DFT results

crystal, system, method, remark, 0/-1 CTL referenced to the VBM of amorphous Si₄O₅N₂ [eV], E_CBM(a-Si₄O₅N₂) − ε(0/-1) [eV]
N vacancy close to the Si(001)/Si₄O₅N₂ interface, "d = 0.6 Å into Si from interface 1, 3 bonded Si neighbours", HSE06 hybrid DFT, one site in one model; the carrier is trapped on other atoms nearby; this method missed its lab check, 2.92, 3.08